Task: estimate the r2SCAN+rVV10 result for aluminium monotelluride (C2/m, No. 12).
Answer: √⟨u²⟩ per Cartesian component for Al at 298 K 0.128 angstrom and √⟨u²⟩ per Cartesian component for Te at 298 K 0.126 angstrom

Q: What does DFT-r2SCAN give for ZnP2N4 (R-3)?
A: The √⟨u²⟩ per Cartesian component for Zn at 298 K is 0.066 angstrom, the √⟨u²⟩ per Cartesian component for P at 298 K is 0.050 angstrom and the √⟨u²⟩ per Cartesian component for N at 298 K is 0.065 angstrom.

Q: What does DFT-r2SCAN give for SrZr(BO3)2 (R-3)?
A: The √⟨u²⟩ per Cartesian component for Sr at 298 K is 0.095 angstrom, the √⟨u²⟩ per Cartesian component for Zr at 298 K is 0.071 angstrom, the √⟨u²⟩ per Cartesian component for B at 298 K is 0.080 angstrom and the √⟨u²⟩ per Cartesian component for O at 298 K is 0.098 angstrom.

Task: estimate the DFT-r2SCAN result for chalcopyrite zinc silicon diphosphide (I-42d, No. 122).
Answer: √⟨u²⟩ per Cartesian component for Zn at 298 K 0.091 angstrom, √⟨u²⟩ per Cartesian component for Si at 298 K 0.075 angstrom and √⟨u²⟩ per Cartesian component for P at 298 K 0.077 angstrom

Task: estimate the DFT-r2SCAN result for InBF4 (Pnma).
Answer: √⟨u²⟩ per Cartesian component for In at 298 K 0.223 angstrom, √⟨u²⟩ per Cartesian component for B at 298 K 0.204 angstrom and √⟨u²⟩ per Cartesian component for F at 298 K 0.271 angstrom

Q: What does DFT-r2SCAN give for BaCu<sub>2</sub>F<sub>7</sub> (C2/c, No. 15)?
A: The √⟨u²⟩ per Cartesian component for Ba at 298 K is 0.099 angstrom, the √⟨u²⟩ per Cartesian component for Cu at 298 K is 0.084 angstrom and the √⟨u²⟩ per Cartesian component for F at 298 K is 0.112 angstrom.

Task: estimate the DFT-r2SCAN result for Mg<sub>8</sub>B<sub>5</sub>N<sub>10</sub>I (Imma, No. 74).
Answer: √⟨u²⟩ per Cartesian component for Mg at 298 K 0.092 angstrom, √⟨u²⟩ per Cartesian component for B at 298 K 0.090 angstrom, √⟨u²⟩ per Cartesian component for N at 298 K 0.093 angstrom and √⟨u²⟩ per Cartesian component for I at 298 K 0.144 angstrom

Task: estimate the DFT-r2SCAN result for NiAs-type NiBi (P63/mmc).
Answer: √⟨u²⟩ per Cartesian component for Ni at 298 K 0.096 angstrom and √⟨u²⟩ per Cartesian component for Bi at 298 K 0.085 angstrom

Q: What does DFT-r2SCAN give for BaRuO<sub>4</sub> (P2<sub>1</sub>/c, No. 14)?
A: The √⟨u²⟩ per Cartesian component for Ba at 298 K is 0.112 angstrom, the √⟨u²⟩ per Cartesian component for Ru at 298 K is 0.109 angstrom and the √⟨u²⟩ per Cartesian component for O at 298 K is 0.155 angstrom.

Task: estimate the r2SCAN+rVV10 result for CdSiSb<sub>2</sub> (I-42d, No. 122).
Answer: √⟨u²⟩ per Cartesian component for Cd at 298 K 0.141 angstrom, √⟨u²⟩ per Cartesian component for Si at 298 K 0.107 angstrom and √⟨u²⟩ per Cartesian component for Sb at 298 K 0.113 angstrom

Task: estimate the DFT-r2SCAN result for La<sub>2</sub>HfO<sub>5</sub> (Pnma, No. 62).
Answer: √⟨u²⟩ per Cartesian component for La at 298 K 0.070 angstrom, √⟨u²⟩ per Cartesian component for Hf at 298 K 0.061 angstrom and √⟨u²⟩ per Cartesian component for O at 298 K 0.089 angstrom

Task: estimate the r2SCAN+U result for Sr<sub>2</sub>VO<sub>4</sub> (P2<sub>1</sub>/c, No. 14).
Answer: √⟨u²⟩ per Cartesian component for Sr at 298 K 0.089 angstrom, √⟨u²⟩ per Cartesian component for V at 298 K 0.074 angstrom and √⟨u²⟩ per Cartesian component for O at 298 K 0.106 angstrom

Task: estimate the r2SCAN+U result for α-nickel(II) orthosilicate.
Answer: √⟨u²⟩ per Cartesian component for Ni at 298 K 0.065 angstrom, √⟨u²⟩ per Cartesian component for Si at 298 K 0.059 angstrom and √⟨u²⟩ per Cartesian component for O at 298 K 0.071 angstrom

Q: What does DFT-r2SCAN give for BaIn<sub>2</sub>F<sub>8</sub> (C2/m, No. 12)?
A: The √⟨u²⟩ per Cartesian component for Ba at 298 K is 0.085 angstrom, the √⟨u²⟩ per Cartesian component for In at 298 K is 0.072 angstrom and the √⟨u²⟩ per Cartesian component for F at 298 K is 0.101 angstrom.

Task: estimate the DFT-r2SCAN result for LaAuOS (Cmme, No. 67).
Answer: √⟨u²⟩ per Cartesian component for La at 298 K 0.079 angstrom, √⟨u²⟩ per Cartesian component for Au at 298 K 0.106 angstrom, √⟨u²⟩ per Cartesian component for O at 298 K 0.087 angstrom and √⟨u²⟩ per Cartesian component for S at 298 K 0.104 angstrom

Q: What does DFT-r2SCAN give for Pb2WO5 (C2/m)?
A: The √⟨u²⟩ per Cartesian component for Pb at 298 K is 0.120 angstrom, the √⟨u²⟩ per Cartesian component for W at 298 K is 0.110 angstrom and the √⟨u²⟩ per Cartesian component for O at 298 K is 0.159 angstrom.